{"formula": "amorphous InGaZnO4", "case": "reaction Ga-O + H2O → Ga-OH + H-O of one molecule with one Ga-O bond, at one 1.91 Å bond picked for a low transition state, with the attacked Ga bonded to 5 O, and the leaving O to 2 Ga and 1 In at angles of 104° and 105° to the bond, at the transition state", "xc": "r²SCAN+rVV10", "remark": "a learned potential made the glass; other bonds change too; a higher saddle may lie on the way", "Bader charge of the attacked Ga [e]": 1.97, "Bader charge of the leaving O [e]": -1.29, "Bader charge of the molecule's O [e]": -1.28, "Bader charge of the transferred H [e]": 0.62}